Calculated properties

| Compound | Symmetry | Theory | Remark | Highest Γ-point phonon frequency [1/cm] |
|---|---|---|---|---|
| C₃N₃Ti₅V | P3m1 | PET-MAD-S 1.6 (machine-learned potential) | without LO-TO splitting | 683 |